[B3LYP-D4/C-PCM] second intermediate in the aqueous cleavage of the Zr-O bond of Zr(OH)3-OZr(OH)3 (a cluster model of ZrO2) by oxalic acid, 3 further explicit waters, etchant at 1 mol/L, a path on which the metal first binds the new group; at this point: with the bond whole and a new group other than water on the metal: distance between the central Zr and the leaving O = 2.129 Å
[B3LYP-D4/C-PCM] the second transition state in the aqueous cleavage of the Zr-O bond of Zr(OH)F2-OZr(OH)3 (a cluster model of ZrO2) by H2O2 (keeping its O-O bond), 3 further explicit waters, etchant at 1 mol/L, a path on which the metal first binds the new group; at this point: H transfer: distance between the central Zr and the leaving O = 1.954 Å, imaginary-mode frequency νi (magnitude) = 479 cm⁻¹